First-principles data

[r2SCAN+rVV10] monoclinic BaGaAs [Cm, no. 8]: average electron effective mass = 0.61 m_0
[r2SCAN+rVV10] triclinic C10H12O3 [P-1, no. 2]: average electron effective mass = 2.30 m_0
[r2SCAN+U] Na2TiVO5 [Cmc21]: average electron effective mass = 7.00 m_0
[DFT-r2SCAN] hexagonal LuNbN2 [P6_3/mmc, no. 194]: average electron effective mass = 0.37 m_0
[DFT-r2SCAN] monoclinic K2Cu3RuF12 [C2, no. 5]: average electron effective mass = 22.00 m_0
[r2SCAN+rVV10] monoclinic V3O7(OH) [P2_1/m, no. 11]: average electron effective mass = 2.80 m_0
[r2SCAN+rVV10] LiCaYBr6 [P-31c]: average electron effective mass = 1.60 m_0
[r2SCAN+rVV10] C14H17F2NO4 [P-1]: average electron effective mass = 23.00 m_0
[r2SCAN+U+rVV10] orthorhombic Ti2IBr2Cl [Pmn2_1, no. 31]: average electron effective mass = 5.40 m_0
[r2SCAN+rVV10] AuBO3 [P21/c]: average electron effective mass = 1.10 m_0
[DFT-r2SCAN] cubic CrPSe [P2_13, no. 198]: average electron effective mass = 1.80 m_0
[r2SCAN+rVV10] Tl2Zn2CrSe4 [C2/m]: average electron effective mass = 0.50 m_0
[DFT-r2SCAN] orthorhombic Na2BaOsO5 [Immm, no. 71]: average electron effective mass = 1.20 m_0
[r2SCAN+rVV10] C4H4Cl6Ga2N2 [P21/c]: average electron effective mass = 28.00 m_0
[DFT-r2SCAN] T′-La2CuO4: average electron effective mass = 0.79 m_0
[DFT-r2SCAN] rhombohedral CdAl4P4Se [R3m, no. 160]: average electron effective mass = 0.38 m_0
[r2SCAN+rVV10] triclinic C14H9IN2 [P-1, no. 2]: average electron effective mass = 5.60 m_0
[r2SCAN+rVV10] AuAlTe2 [Cc]: average electron effective mass = 0.45 m_0
[r2SCAN+U] monoclinic CaLaFeMoO6 [Pc, no. 7]: average electron effective mass = 4.70 m_0
[DFT-r2SCAN] monoclinic Tl2SrMgF6 [C2/m, no. 12]: average electron effective mass = 0.49 m_0
[DFT-r2SCAN] monoclinic Li2Cu2HfS4 [C2/m, no. 12]: average electron effective mass = 0.49 m_0
[r2SCAN+U] orthorhombic Ra2LaCu2CoO7 [Pmmm, no. 47]: average electron effective mass = 0.79 m_0
[DFT-r2SCAN] monoclinic PuTiO3Cl [C2/m, no. 12]: average electron effective mass = 6.50 m_0
[DFT-r2SCAN] La2PdRhO6 [C2/m]: average electron effective mass = 9.90 m_0
[DFT-r2SCAN] tetragonal ordered Mg0.5Cd0.5S [I4_1/amd, no. 141]: average electron effective mass = 0.32 m_0
[r2SCAN+rVV10] tetragonal Cs2TeI4Br2 [I4/mmm, no. 139]: average electron effective mass = 0.33 m_0
[DFT-r2SCAN] orthorhombic KCuPdO2 [Imma, no. 74]: average electron effective mass = 2.10 m_0
[DFT-r2SCAN] monoclinic NaC2O2 [P2_1/c, no. 14]: average electron effective mass = 3.30 m_0
[r2SCAN+U] rhombohedral RbNa2UBr6 [R3, no. 146]: average electron effective mass = 44.00 m_0
[r2SCAN+rVV10] monoclinic Pb2SnS2Cl2 [C2/m, no. 12]: average electron effective mass = 0.45 m_0
[r2SCAN+U] triclinic LiPb2NiO6 [P1, no. 1]: average electron effective mass = 0.38 m_0
[DFT-r2SCAN] monoclinic Cs2Na3TlO4 [P2_1/c, no. 14]: average electron effective mass = 0.44 m_0